Simulation summary

formula  space group  case  theory  remark  result
N4SiSnZn2  Pmn21, orthorhombic  (010) facet, 11.2 Å slab  DFT (r2SCAN)  -  γ_surf 1.21 J m⁻²
Al3MnSc3Si2  P31m, trigonal  substitutional antimony on the silicon site, 1 in every 6 substituted  DFT-PBEsol  not the ground state; doubtful  M_tot per cell 3.393 μB
Ga3GeSr2Zn4  C222, orthorhombic  substitutional aluminum on the gallium site (4-fold site), 1 in every 9 substituted  DFT (r2SCAN)  -  substitutional energy 0.17 eV
Ga2IrSc  Cmcm, orthorhombic  (110) facet, 3.8 Å slab  rev-vdW-DF2  doubtful  DOS within ~0.2 eV of EF 0.527 states/eV per atom
AlC6RuTa8  P-6m2, hexagonal  -  DFT-PBEsol  -  elastic modulus C33 453.3 GPa; elastic modulus C44 126.7 GPa; Voigt-Reuss-Hill Poisson ratio ν_VRH 0.275
BrN3Pb  Pnma, orthorhombic  (010) facet, 8.4 Å slab  DFT-PBEsol  -  ionization potential (IP) 6.08 eV
Al4AsIn2P5  P3m1, trigonal  -  DFT (LDA)  -  elastic modulus C13 42.78 GPa; elastic modulus C33 163.4 GPa; elastic modulus C44 32.36 GPa; Voigt-Reuss-Hill Poisson ratio ν_VRH 0.287; calculated Vickers hardness (empirical relation) 6.020 GPa
Fe4NiPd2Pt2  C2/m, monoclinic  -  DFT (r2SCAN)  -  DOS within ~0.2 eV of EF 0.616 states/eV per atom; spin polarization ratio near the Fermi energy -58.03 %; largest on-site spin moment 3.260 μB
Nb7V  I4/mmm, tetragonal  neutral niobium monovacancy (next to 13 Nb and 1 V), simulation box of 32 atoms  DFT (r2SCAN)  -  largest host-atom relaxation distance 0.065 Å
Ni3W  P63/mmc, hexagonal  -  hybrid DFT (HSE06)  doubtful: it includes the strain energy of another functional's geometry  ΔEf 0.14 eV atom⁻¹
AuHgS  C2/m, monoclinic  -  PET-OMAD-S+D3(BJ) (machine-learned potential)  doubtful: it relaxed to a cell whose proportions differ from the given one's by over 8%  Voigt–Reuss–Hill shear modulus 6.41 GPa; Young's modulus (Voigt–Reuss–Hill average) 18.25 GPa; Voigt-Reuss-Hill Poisson ratio ν_VRH 0.424; longitudinal sound velocity vl (polycrystalline) 2.103 km s⁻¹; transverse wave speed cT in a polycrystalline solid 0.764 km s⁻¹; ΘD (elastic) 92.65 K
Sn4Ge4SeSTe6  Cm  -  hybrid DFT (HSE06)  -  computed band gap 0.78 eV